DFT results

tetragonal C1 Mo1 W1 [I-4m2]
functional: PBEsol
formation enthalpy: -0.1 eV/atom